When Hf2Cu [#12] is calculated with r²SCAN, the average QTAIM atomic volume of Hf is 18.7 Å3 and the average QTAIM atomic volume of Cu is 18.9 Å3.
We ran r²SCAN on Mg3TiIr4 [#123] and found that its average QTAIM atomic volume of Mg is 4.7 Å3, its average QTAIM atomic volume of Ti is 8.6 Å3 and its average QTAIM atomic volume of Ir is 23.6 Å3.
We ran r2SCAN+rVV10 on Ca4O3(OH)2 [#164] and found that its average QTAIM atomic volume of Ca is 11.6 Å3, its average QTAIM atomic volume of O is 16.4 Å3 and its average QTAIM atomic volume of H is 2.3 Å3.
When Pd8Ga2Bi [#12] is calculated with r²SCAN, the average QTAIM atomic volume of Pd is 16.5 Å3, the average QTAIM atomic volume of Ga is 11.2 Å3 and the average QTAIM atomic volume of Bi is 19.8 Å3.
When La5PdTe2 [#55] is calculated with r2SCAN+rVV10, the average QTAIM atomic volume of La is 27.3 Å3, the average QTAIM atomic volume of Pd is 34.0 Å3 and the average QTAIM atomic volume of Te is 39.1 Å3.
When AgHg2InS4 [#121] is calculated with r2SCAN+rVV10, the average QTAIM atomic volume of Ag is 22.4 Å3, the average QTAIM atomic volume of Hg is 25.0 Å3, the average QTAIM atomic volume of In is 19.1 Å3 and the average QTAIM atomic volume of S is 26.9 Å3.
We ran r²SCAN on Ba2BiScO6 [#225] and found that its average QTAIM atomic volume of Ba is 22.5 Å3, its average QTAIM atomic volume of Bi is 11.8 Å3, its average QTAIM atomic volume of Sc is 8.2 Å3 and its average QTAIM atomic volume of O is 13.7 Å3.
We ran r²SCAN on Cs2KSnF8 [#10] and found that its average QTAIM atomic volume of Cs is 35.3 Å3, its average QTAIM atomic volume of K is 21.0 Å3, its average QTAIM atomic volume of Sn is 9.4 Å3 and its average QTAIM atomic volume of F is 17.1 Å3.
We ran r2SCAN+rVV10 on Y2ScZrBi4 [#10] and found that its average QTAIM atomic volume of Y is 17.3 Å3, its average QTAIM atomic volume of Sc is 12.9 Å3, its average QTAIM atomic volume of Zr is 17.4 Å3 and its average QTAIM atomic volume of Bi is 41.2 Å3.
When Ta3SeBr7 [P3m1] is calculated with r2SCAN+rVV10, the average QTAIM atomic volume of Ta is 14.2 Å3, the average QTAIM atomic volume of Se is 27.6 Å3 and the average QTAIM atomic volume of Br is 30.3 Å3.
When FePd12Ag3 [P4/mmm] is calculated with r²SCAN, the average QTAIM atomic volume of Fe is 10.6 Å3, the average QTAIM atomic volume of Pd is 15.6 Å3 and the average QTAIM atomic volume of Ag is 14.9 Å3.
We ran r²SCAN on Y4IrInGe4 [C2/m] and found that its average QTAIM atomic volume of Y is 16.3 Å3, its average QTAIM atomic volume of Ir is 24.0 Å3, its average QTAIM atomic volume of In is 27.8 Å3 and its average QTAIM atomic volume of Ge is 24.4 Å3.
When Rb3Hg2NiCl9 [P-3m1] is calculated with r2SCAN+U+rVV10, the average QTAIM atomic volume of Rb is 28.7 Å3, the average QTAIM atomic volume of Hg is 18.6 Å3, the average QTAIM atomic volume of Ni is 10.2 Å3 and the average QTAIM atomic volume of Cl is 29.5 Å3.
When Zr5Si2Sb2 [#64] is calculated with r²SCAN, the average QTAIM atomic volume of Zr is 15.9 Å3, the average QTAIM atomic volume of Si is 22.6 Å3 and the average QTAIM atomic volume of Sb is 31.7 Å3.
We ran r2SCAN+rVV10 on Rb3Np2S7 [Cmmm] and found that its average QTAIM atomic volume of Rb is 27.7 Å3, its average QTAIM atomic volume of Np is 17.6 Å3 and its average QTAIM atomic volume of S is 31.0 Å3.
We ran r²SCAN on HfNbAs [#62] and found that its average QTAIM atomic volume of Hf is 15.5 Å3, its average QTAIM atomic volume of Nb is 17.2 Å3 and its average QTAIM atomic volume of As is 21.0 Å3.